Crystal  Symmetry  System  Theory  Conduction band minimum below the vacuum level [eV]
GeSiO4(0 0 1) slab  P2_1  7.1-Å-thick slab  PBE+D3  5.33